Simulation summary

| crystal | symmetry | case | theory | remark | result |
|---|---|---|---|---|---|
| diamond cubic Si | Fd-3m | interstitial N, net spin 1 μB at charge 0 and 0 μB at charge -1, in a metastable form at charge 0 | HISS | such barriers missed their lab check, and real ones can be far lower | Marcus-theory energy barrier to electron capture, initial charge 0 0.75 eV; Marcus hole-capture barrier, q = -1 0.22 eV |
| monoclinic (P21/c) HfO2 with Ba on 3.12% of the cation sites and compensating vacancies on 1.56% of the O sites | - | clamped to the polar phase's (001) plane at +3% biaxial strain, in its own lowest orientation, one quasi-random Hf31BaO63 cell | r²SCAN+rVV10 | - | effective coordination number of Ba 5.7; mean interatomic distance from Ba to its bonded neighbors 2.535 angstrom; effective coordination number of Hf 6.5; mean interatomic distance from Hf to its bonded neighbors 2.127 angstrom; effective coordination number of O 3.3; mean interatomic distance from O to its bonded neighbors 2.130 angstrom |